Calculated properties

## Ti-Ni-Pd compound Ti4NiPd (space group P4/mmm)
HSE06 results
frequency of the lowest Γ-point optical mode (negative values denote imaginary frequencies): 109.2 cm^-1

## GeSn6C (space group P3m1)
PET-MAD-S 1.6 (machine-learned potential) results
frequency of the lowest Γ-point optical mode (negative values denote imaginary frequencies): 26.39 cm^-1

## Cs2H2FCl3 (space group Fmm2)
optB88-vdW results
frequency of the lowest Γ-point optical mode (negative values denote imaginary frequencies): 18.80 cm^-1

## Cr-Ni-Ag compound CrNi2Ag (space group P4/mmm), at 2.5 GPa
HSE06 results
frequency of the lowest Γ-point optical mode (negative values denote imaginary frequencies): 101.8 cm^-1

## Fe-Ni-In compound Fe2Ni2In (space group R-3m)
r²SCAN results
frequency of the lowest Γ-point optical mode (negative values denote imaginary frequencies): 142.1 cm^-1

## PbCdSn2Se4 (lead cadmium tin selenide) (space group Pmmm), +2.25% shear strain between [100] and [010]
r²SCAN results
frequency of the lowest Γ-point optical mode (negative values denote imaginary frequencies): -51.04 cm^-1

## antimony(III) oxyfluoride (space group P2_1)
rVV10 results
frequency of the lowest Γ-point optical mode (negative values denote imaginary frequencies): 91.31 cm^-1

## Pd-Cu compound Pd3Cu (space group Pmmm)
HSE03 results
frequency of the lowest Γ-point optical mode (negative values denote imaginary frequencies): 94.45 cm^-1

## VPbO2 (vanadium lead oxide) (space group R-3m), +3% uniaxial strain along [1-100]
r²SCAN results
frequency of the lowest Γ-point optical mode (negative values denote imaginary frequencies): 29.72 cm^-1

## K2TlAsI6 (space group R3)
r2SCAN+D4 results
frequency of the lowest Γ-point optical mode (negative values denote imaginary frequencies): 27.99 cm^-1
mean electronic dielectric constant ε_∞: 5.558
zero-frequency electronic refractive index (directional average): 2.357

## Mg3SnO (space group Pm-3m)
PBEsol results
frequency of the lowest Γ-point optical mode (negative values denote imaginary frequencies): 157.1 cm^-1

## InAl2N3 (indium aluminum nitride) (space group P3m1), +1.5% biaxial strain in the (10-10) plane
PBEsol results
frequency of the lowest Γ-point optical mode (negative values denote imaginary frequencies): 60.25 cm^-1